Calculated properties

When an antimony-on-aluminum substitution in titanium trialuminide in I4/mmm, tetragonal (most stable of the symmetry-inequivalent sites, chemical-potential limits from the pure elements or the onset of spontaneous vacancies, other compounds neglected) is calculated with optB86b-vdW on r²SCAN geometries (remark: not checked against measurements), the solution energy of Sb under Ti-rich conditions, relative to bulk Sb is -0.29 eV and the solution energy of Sb under Al-rich conditions, relative to bulk Sb is 0.25 eV.
When an iridium-on-silicon substitution in pentatitanium trisilicide in P6₃/mcm, hexagonal is calculated with r²SCAN (remark: not checked against measurements), the Ir impurity formation energy, referenced to bulk Ir and bulk Si is 0.77 eV.
When a scandium-on-titanium substitution in titanium carbosilicide in P6₃/mmc, hexagonal (lowest-energy inequivalent site) is calculated with optB86b-vdW on r²SCAN geometries (remark: not checked against measurements), the Sc impurity formation energy, referenced to bulk Sc and bulk Ti is 0.56 eV.
When an additional potassium atom in the amorphous Y₂Si₂O₇ matrix (charge q = +1, EF − E_VBM = Eg/2, mean of the per-cell minimum-energy sites) is calculated with HSE06 on r²SCAN geometries (remark: not checked against measurements; a learned potential made the glass; the glass settled further in some cells), the solution energy referenced to the isolated K atom is -2.81 eV.
We ran r²SCAN+rVV10 on r²SCAN geometries on an additional lanthanum atom in the amorphous Y₂Si₂O₇ matrix (charge q = +1, EF − E_VBM = Eg/2, mean of the per-cell minimum-energy sites) (remark: not checked against measurements; a learned potential made the glass) and found that its solution energy referenced to bulk La is -2.87 eV and its solution energy referenced to the isolated La atom is -7.08 eV.
When the V_Ru–C complex in Ru₂Al₃ in I4/mmm, tetragonal (C coordinated by 4 Ru and 1 Al, one Al displaced from its site onto the Ru sublattice, vacancy formation energy included, C from CH₄ with H₂ as by-product, removed Ru referenced to elemental Ru) is calculated with PBEsol on rescaled r²SCAN geometries (remark: not checked against measurements), the E_sol (no ZPE) is 4.84 eV and the impurity solution energy after r2SCAN zero-point correction is 4.28 eV.
We ran r²SCAN on an Ag atom inserted into amorphous SiOCN containing 11% H (charge state 0, averaged over the lowest-energy site in each cell) (remark: not checked against measurements; the glass is a bond-switching model) and found that its solution energy referenced to bulk Ag is 2.22 eV and its solution energy referenced to the isolated Ag atom is -0.65 eV.
When an osmium-on-ruthenium substitution in ruthenium monosilicide in Pm-3m, cubic is calculated with r²SCAN (remark: not checked against measurements), the Os impurity formation energy, referenced to bulk Os and bulk Ru is 0.61 eV.
When a fluorine interstitial defect in Ta₄N₃ in I4/mmm, tetragonal (energetically most favorable site, gaseous F₂ as the F reservoir) is calculated with RPBE on rescaled r²SCAN geometries (remark: not checked against measurements), the E_sol (no ZPE) is 0.52 eV and the impurity solution energy after r2SCAN zero-point correction is 0.55 eV.
We ran r²SCAN+rVV10 on rescaled r²SCAN geometries on the V_N–Br complex in hafnium(III) nitride in Fm-3m, cubic (Br with 6 Hf and 12 N neighbors, including N vacancy formation, chemical potentials from gaseous Br₂ for Br and the pure element for N) (remark: not checked against measurements) and found that its E_sol (no ZPE) is 7.67 eV and its impurity solution energy after r2SCAN zero-point correction is 7.71 eV.
We ran r²SCAN+rVV10 on r²SCAN geometries on an additional tungsten atom in the amorphous Si₃N₄ matrix (charge q = +2, EF − E_VBM = Eg/2, mean of the per-cell minimum-energy sites) (remark: not checked against measurements; a learned potential made the glass; the guest binds to a flaw of the glass in some cells; the glass settled further in some cells) and found that its solution energy referenced to bulk W is 3.87 eV and its solution energy referenced to the isolated W atom is -4.48 eV.
When I trapped at a vacancy in Al in Fm-3m (I next to 12 Al, including the vacancy's formation, I taken from HI with release of H2) is calculated with RPBE on rescaled r²SCAN geometries (remark: not checked against measurements), the E_sol (no ZPE) is 3.14 eV and the impurity solution energy after r2SCAN zero-point correction is 3.16 eV.